Simulation summary

densified a-SiO<sub>2</sub>, reaction Si-O + H2O → Si-OH + H-O of one molecule with one Si-O bond, a single 1.64 Å bond, picked for its low product energy, between the attacked Si (bound to 4 O) and the leaving O (bound to 2 Si, bond angle 123°) by transition-state theory on r2SCAN+rVV10 (remark: not checked against measurements; the glass is a bond-switching model; no tunnelling or back reaction) => log10 of the pre-exponential factor in s⁻¹ at 900 °C, including the zero-point contribution 13.7
one Sb atom on free-standing monolayer 1H-MoS2 with Nb in place of one Mo by rev-vdW-DF2 on r2SCAN+rVV10 geometries (remark: the same calculation in r2SCAN+rVV10 missed its lab check) => binding energy at the most stable site, relative to the free atom (positive = bound) 1.47 eV, transition-state energy relative to the isolated atom, for passage through the sheet 4.99 eV, ΔE at the most stable site, relative to an adatom on the defect-free sheet -0.98 eV, transition-state energy of through-layer migration, adatom on the pristine layer as reference 5.48 eV
conversion of Ta(NH)Br<sub>5</sub>* to Ta(HBr)NBr<sub>4</sub>* on N-terminated ε-TaN(10-11) by RPBE//rev-vdW-DF2 (remark: only an estimate, as no saddle converged) => activation energy from the adsorbed reactant 1.18 eV
F on O's site in amorphous In-Ga-Zn oxide (In:Ga:Zn = 1:3:6), at an O site originally bonded to Zn at 1.97 Å, Zn at 1.97 Å, Zn at 1.98 Å, Zn at 2.07 Å, Fermi level at the conduction band minimum, against ½F2 and ½O2 by HSE06 (relaxed in HSE06) (remark: a learned potential made the glass; not checked against measurements; one site in one model) => E<sub>f</sub> (q = +1) -0.54 eV